Calculated properties

- LaBrI2, Se substituting for Br in a sheet, 1 in 8: HISS valence band maximum below the vacuum level 7.25 eV
- LaIrIn2 (Cmcm): SevenNet-l3i5 (machine-learned potential) mean atomic volume 23.8 Å³/atom
- Au4 Nb3 Ta2 Zr1 (Amm2): DFT-PBEsol polycrystalline longitudinal sound velocity 4.425 km/s, isotropic aggregate VS 2.182 km/s, Debye temperature from elastic constants 280.2 K
- ordered Ga0.2Al0.8P0.8As0.2 (I-4), neutral Ga monovacancy, 40-atom cell: BLYP+SOC total spin magnetic moment of the cell 2.992 Bohr magnetons, maximum site-projected spin moment 0.253 Bohr magnetons, maximum absolute m_orb over all atomic sites 0.001 Bohr magnetons
- Pt5Pd3 (R-3m), neutral Pt vacancy (site 1 of 3), 32-atom cell, Pd-rich: vdW-DF3-opt1 (remark: doubtful: it includes the strain energy of another functional's geometry) defect formation enthalpy ΔHf 1.38 eV
- Br1 Cs2 I5 K4 (Amm2): PET-OMat-S (machine-learned potential) mean atomic volume 50.7 Å³/atom
- Rb2Ga2Se3S (P1): DD-PBE0 calculated bandgap 4.08 eV
- trigonal Ti2C (R-3m), F on the C site, 1 in 12: DFT-PBEsol (remark: doubtful: it relaxed to a cell whose proportions differ from the given one's by over 8%) density of states within about 0.4 eV of the Fermi energy 0.688 states/eV per atom
- Hg1 Te1 (P3221), Ca on the Hg site, 16.7% Ca: DFT-HSE06 lattice parameter a 4.744 Å, unit cell dimension c 10.64 Å, doped-site bond distance d_avg, averaged over the 2 nearest neighbours 3.147 Å, relative change in mean atomic volume 3.134 %
- LiBaBiICl5 (P1): DFT-PBEsol B0 23 GPa
- Au6InSn3 (Cmc21): DFT-r2SCAN (remark: without LO-TO splitting) maximum zone-center phonon frequency (no LO-TO splitting) 153 cm⁻¹
- YIrGa (Pnma): DFT-PBEsol density of states within about 0.4 eV of the Fermi energy 0.576 states/eV per atom
- In1 Ni4 Y1 (F-43m), Co on the Ni site, 1 in 16: DFT-HSE06 (remark: doubtful) total spin magnetic moment of the cell 10.15 Bohr magnetons
- Cr1 Ni5 (P-62m), (10-10) surface, 14.7 Å film: DFT (LDA) (remark: doubtful: it includes the strain energy of another functional's geometry) surface energy 3.45 J/m2
- Co1 Mo6 Ti1 (C2/m), neutral antisite Ti on the Mo sublattice (next to 2 Co, 10 Mo and 2 Ti), 24-atom cell, from the pure elements: DFT-r2SCAN defect formation enthalpy ΔHf -0.51 eV
- Ge1 In2 Mg1 N4 (I-42m), Cu on the Mg site, 1 in 5: DFT-HSE06 calculated widest DOS gap near the Fermi level EF 1.800 eV, calculated energy gap between occupied and unoccupied states 1.800 eV, total spin magnetic moment of the cell 1 Bohr magnetons, maximum site-projected spin moment 0.653 Bohr magnetons
- Mn1 O4 Ti1 (P2/c): DFT-HSE06 (remark: not the ground state) minimum nearest-neighbour distance 1.883 Å
- Ca1 Ge2 O5 (P-1), Mn on the Ge site (site 3 of 3), 1 in 8: DFT (LDA) calculated energy gap between occupied and unoccupied states 0.487 eV
- IrPdNi2Si2 (P4mm): DFT (LDA) density of states within about 0.4 eV of the Fermi energy 0.402 states/eV per atom
- B4PAsSb2 (I-42m), neutral Sb-on-P antisite, 40-atom cell, from the pure elements: r²SCAN+D3(BJ) (remark: doubtful: it includes the strain energy of another functional's geometry) defect formation enthalpy ΔHf 1.48 eV
- Mg2 Ni1 O4 (Imma), Pt on the Ni site, 1 in 4: DFT-HSE06 calculated widest DOS gap near the Fermi level EF 1.455 eV, calculated energy gap between occupied and unoccupied states 1.455 eV
- Cu1 Hf1 Ti1 (I4mm): r²SCAN+D3(BJ)+SOC density of states within about 0.2 eV of the Fermi energy 0.507 states/eV per atom, average vF 3.405 10⁵ m/s
- Sc5S7 (C2/m), O substituting for S (site 4 of 4), 1 in 21: r²SCAN+D3(BJ)-ATM energy of substitution -1.18 eV
- Ag1 In1 Ir1 Mg1 (F-43m), Pt on the Ag site, 1 in 8: MS0 (remark: doubtful: it includes the strain energy of another functional's geometry) energy of substitution -0.94 eV